Calculated properties

| crystal | system | method | remark | result |
|---|---|---|---|---|
| 2×1-reconstructed Si(001), otherwise H-terminated | reaction SiH3Cl(g) → SiH2Cl* + H* (dissociative adsorption) at the two atoms of one dimer (bare Ge and bare Ge), surface cell area 2.36 nm² | transition-state theory on HSE06-D3(BJ)//r²SCAN+rVV10 | r2SCAN+rVV10 missed its lab check on barriers | log₁₀ of the first-order rate constant for reaction from the adsorbed state, in s⁻¹, at 800 °C 10.5; log₁₀ of the first-order rate constant for reaction from the adsorbed state, in s⁻¹, at 1000 °C 10.8 |
| α-cristobalite SiO2(101) with 4.9 Q3 silanols (single Si-OH) per nm² | reaction O-HfCl3* + iPrOH → O-HfCl2(OiPr)* + HCl (co-reactant's ligand exchange; following O-H* + HfCl4 → O-HfCl3* + HCl; the grafted Hf is bonded to one O and one OH of the surface), surface cell area 1.63 nm² | transition-state theory on ωB97M-V//r²SCAN+rVV10 | r2SCAN+rVV10 missed its lab check on barriers; the products lie above the transition state | log₁₀ of the first-order rate constant for reaction from the adsorbed state, in s⁻¹, at 400 °C 5.3 |
| Si(100)-(2×1), with one Cl on each dimer atom | etch step (*Si)SiCl3 → *SiCl + SiCl2(g) (SiCl2 leaving; once the site has reacted with 2 Cl2), 1.18 nm² cell | transition-state theory on ωB97M-V//r²SCAN+rVV10 with a CCSD(T) cluster correction | r2SCAN+rVV10 missed its lab check on barriers; includes the strain of a crowded layer | decimal logarithm of the rate constant for surmounting the barrier (s⁻¹) at T = 25 °C -5.4; decimal logarithm of the rate constant for surmounting the barrier (s⁻¹) at T = 250 °C 2.5; decimal logarithm of the rate constant for surmounting the barrier (s⁻¹) at T = 600 °C 6.7 |